r²SCAN+U run on Er2Mn2O7 [Fd-3m], at 300 K finished: frequency ω at which the normalized cumulative κL of 100 nm grains reaches 50% = 85 cm-1, frequency ω at which the normalized cumulative κL of 100 nm grains reaches 90% = 350 cm-1
DFT-r2SCAN run on magnesium arsenide [#206], at T = 600 K finished: frequency ω at which the normalized cumulative κL of 100 nm grains reaches 50% = 52 cm-1, frequency ω at which the normalized cumulative κL of 100 nm grains reaches 90% = 118 cm-1
DFT-r2SCAN run on Sm2Sn2O7 [Fd-3m], at 600 K finished: frequency ω at which the normalized cumulative κL of 100 nm grains reaches 50% = 56 cm-1, frequency ω at which the normalized cumulative κL of 100 nm grains reaches 90% = 255 cm-1
r²SCAN+rVV10 run on BaP2 [#14], at T = 300 K finished: frequency ω at which the normalized cumulative κL of 100 nm grains reaches 50% = 40 cm-1, frequency ω at which the normalized cumulative κL of 100 nm grains reaches 90% = 97 cm-1
DFT-r2SCAN run on As4Be2SiSn [#82], at T = 300 K finished: frequency ω at which the normalized cumulative κL of 100 nm grains reaches 50% = 83 cm-1, frequency ω at which the normalized cumulative κL of 100 nm grains reaches 90% = 169 cm-1
DFT-r2SCAN run on BaSiSr [#62], at T = 600 K finished: frequency ω at which the normalized cumulative κL of 100 nm grains reaches 50% = 34 cm-1, frequency ω at which the normalized cumulative κL of 100 nm grains reaches 90% = 95 cm-1
r²SCAN+rVV10 run on AlGeS [#166], at T = 300 K finished: frequency ω at which the normalized cumulative κL of 100 nm grains reaches 50% = 108 cm-1, frequency ω at which the normalized cumulative κL of 100 nm grains reaches 90% = 202 cm-1
r²SCAN+U run on F3OW [#19], at T = 600 K finished: frequency ω at which the normalized cumulative κL of 100 nm grains reaches 50% = 48 cm-1, frequency ω at which the normalized cumulative κL of 100 nm grains reaches 90% = 784 cm-1
DFT-r2SCAN run on CdMg5O6 [#12], at T = 600 K finished: frequency ω at which the normalized cumulative κL of 100 nm grains reaches 50% = 115 cm-1, frequency ω at which the normalized cumulative κL of 100 nm grains reaches 90% = 377 cm-1
r²SCAN+rVV10 run on manganese phosphorus trisulfide [#162], at T = 600 K finished: frequency ω at which the normalized cumulative κL of 100 nm grains reaches 50% = 55 cm-1, frequency ω at which the normalized cumulative κL of 100 nm grains reaches 90% = 109 cm-1
DFT-r2SCAN run on Rb2TiTeO6 [R3], at 300 K finished: frequency ω at which the normalized cumulative κL of 100 nm grains reaches 50% = 59 cm-1, frequency ω at which the normalized cumulative κL of 100 nm grains reaches 90% = 184 cm-1
DFT-r2SCAN run on Nd2MoO4(SeO3)2 [P-1], at 300 K finished: frequency ω at which the normalized cumulative κL of 100 nm grains reaches 50% = 53 cm-1, frequency ω at which the normalized cumulative κL of 100 nm grains reaches 90% = 166 cm-1
DFT-r2SCAN run on Cr4MgMnSe8 [#216], at T = 300 K finished: frequency ω at which the normalized cumulative κL of 100 nm grains reaches 50% = 59 cm-1, frequency ω at which the normalized cumulative κL of 100 nm grains reaches 90% = 124 cm-1
DFT-r2SCAN run on hexagonal Gd2O2S [P-3m1], at 300 K finished: frequency ω at which the normalized cumulative κL of 100 nm grains reaches 50% = 88 cm-1, frequency ω at which the normalized cumulative κL of 100 nm grains reaches 90% = 177 cm-1
DFT-r2SCAN run on Ge2LiN3 [#36], at T = 300 K finished: frequency ω at which the normalized cumulative κL of 100 nm grains reaches 50% = 133 cm-1, frequency ω at which the normalized cumulative κL of 100 nm grains reaches 90% = 273 cm-1
DFT-r2SCAN run on hexagonal lanthanum oxysulfide, at T = 300 K finished: frequency ω at which the normalized cumulative κL of 100 nm grains reaches 50% = 82 cm-1, frequency ω at which the normalized cumulative κL of 100 nm grains reaches 90% = 159 cm-1
DFT-r2SCAN run on MgO4Ru [#30], at T = 300 K finished: frequency ω at which the normalized cumulative κL of 100 nm grains reaches 50% = 112 cm-1, frequency ω at which the normalized cumulative κL of 100 nm grains reaches 90% = 259 cm-1
r²SCAN+rVV10 run on Cu(IO3)2·2H2O [#14], at T = 300 K finished: frequency ω at which the normalized cumulative κL of 100 nm grains reaches 50% = 54 cm-1, frequency ω at which the normalized cumulative κL of 100 nm grains reaches 90% = 159 cm-1
r²SCAN+U run on VO2 [C2/m], at 300 K finished: frequency ω at which the normalized cumulative κL of 100 nm grains reaches 50% = 141 cm-1, frequency ω at which the normalized cumulative κL of 100 nm grains reaches 90% = 325 cm-1
r²SCAN+U run on β-MnO5Te2, at T = 300 K finished: frequency ω at which the normalized cumulative κL of 100 nm grains reaches 50% = 46 cm-1, frequency ω at which the normalized cumulative κL of 100 nm grains reaches 90% = 190 cm-1
r²SCAN+rVV10 run on CaSr2Te3 [#164], at T = 300 K finished: frequency ω at which the normalized cumulative κL of 100 nm grains reaches 50% = 64 cm-1, frequency ω at which the normalized cumulative κL of 100 nm grains reaches 90% = 96 cm-1
DFT-r2SCAN run on NaMgH3 [Pnma], at 300 K finished: frequency ω at which the normalized cumulative κL of 100 nm grains reaches 50% = 92 cm-1, frequency ω at which the normalized cumulative κL of 100 nm grains reaches 90% = 430 cm-1
DFT-r2SCAN run on Ba5N6Ti2 [#2], at T = 300 K finished: frequency ω at which the normalized cumulative κL of 100 nm grains reaches 50% = 42 cm-1, frequency ω at which the normalized cumulative κL of 100 nm grains reaches 90% = 356 cm-1
r²SCAN+rVV10 run on chromium thiophosphate [#12], at T = 300 K finished: frequency ω at which the normalized cumulative κL of 100 nm grains reaches 50% = 69 cm-1, frequency ω at which the normalized cumulative κL of 100 nm grains reaches 90% = 204 cm-1
DFT-r2SCAN run on BaLa2O14Te5 [#15], at T = 300 K finished: frequency ω at which the normalized cumulative κL of 100 nm grains reaches 50% = 36 cm-1, frequency ω at which the normalized cumulative κL of 100 nm grains reaches 90% = 245 cm-1
DFT-r2SCAN run on O6Sc3Zr [#11], at T = 300 K finished: frequency ω at which the normalized cumulative κL of 100 nm grains reaches 50% = 132 cm-1, frequency ω at which the normalized cumulative κL of 100 nm grains reaches 90% = 282 cm-1
DFT-r2SCAN run on monoclinic copper niobate, at T = 600 K finished: frequency ω at which the normalized cumulative κL of 100 nm grains reaches 50% = 71 cm-1, frequency ω at which the normalized cumulative κL of 100 nm grains reaches 90% = 306 cm-1
r²SCAN+U run on cubic RbNiF3 [Pm-3m], at 300 K finished: frequency ω at which the normalized cumulative κL of 100 nm grains reaches 50% = 96 cm-1, frequency ω at which the normalized cumulative κL of 100 nm grains reaches 90% = 245 cm-1
DFT-r2SCAN run on CdGeAsP [Cc], at 300 K finished: frequency ω at which the normalized cumulative κL of 100 nm grains reaches 50% = 53 cm-1, frequency ω at which the normalized cumulative κL of 100 nm grains reaches 90% = 129 cm-1
DFT-r2SCAN run on N3WY [#11], at T = 600 K finished: frequency ω at which the normalized cumulative κL of 100 nm grains reaches 50% = 86 cm-1, frequency ω at which the normalized cumulative κL of 100 nm grains reaches 90% = 410 cm-1
DFT-r2SCAN run on BaAlH5 [Pna21], at 300 K finished: frequency ω at which the normalized cumulative κL of 100 nm grains reaches 50% = 51 cm-1, frequency ω at which the normalized cumulative κL of 100 nm grains reaches 90% = 205 cm-1
r²SCAN+U run on MnSnO4 [Cmmm], at 300 K finished: frequency ω at which the normalized cumulative κL of 100 nm grains reaches 50% = 157 cm-1, frequency ω at which the normalized cumulative κL of 100 nm grains reaches 90% = 328 cm-1